DFT results

AgIn2AsTe2 [Cc], (33-1) surface
functional: r²SCAN+rVV10
surface energy per unit area: 0.48 J/m2

Ni2TaAl [Fm-3m], (331) surface, no spin
functional: r²SCAN
surface energy per unit area: 2.34 J/m2

cobalt copper nitride Co3CuN [Pm-3m], (210) surface
functional: r²SCAN
surface energy per unit area: 1.98 J/m2

barium strontium magnesium arsenide BaSrMgAs2 [Cmc21], (150) surface
functional: r²SCAN+rVV10
surface energy per unit area: 0.83 J/m2

lanthanum copper silicide LaCuSi [P63/mmc], (20-23) surface
functional: GGA-PBEsol
surface energy per unit area: 1.27 J/m2

ThRu2Si2 [I4/mmm], (116) surface
functional: r²SCAN+rVV10
surface energy per unit area: 2.19 J/m2

stannite-type CuZn2GaS4, (110) surface
functional: r²SCAN+rVV10
surface energy per unit area: 0.71 J/m2

FeAlTeO6 [P-31c], (0001) surface
functional: r²SCAN+U
remark: may be polar
surface energy per unit area: 2.74 J/m2

yttrium ruthenium aluminum silicide Y3RuAl3Si2 [P-62m], (21-30) surface
functional: r²SCAN
surface energy per unit area: 1.50 J/m2

VW2Mo2 [C2/m], (001) surface
functional: r²SCAN
surface energy per unit area: 3.64 J/m2

Mg2PtGa [P63/mmc], (10-11) surface
functional: r²SCAN
surface energy per unit area: 1.22 J/m2

HfTi3C4 [Cmmm], (100) surface
functional: r²SCAN
surface energy per unit area: 1.78 J/m2